Calculated properties

Within DD-r2SCAN + one-dimensional multiphonon theory with HSE06 coupling, a complex of a N-site vacancy and N-site P (V_N–P_N) in GaN (M_tot = 1 μ_B at q = 0, M_tot = 0 μ_B at q = -1) (remark: depends on where the coupling is taken; such values missed their lab check badly, and real capture can be far faster) is found to have a direct multiphonon-emission cross section for conduction-band electron capture at 300 K, q = 0 of 7.9e-16 cm².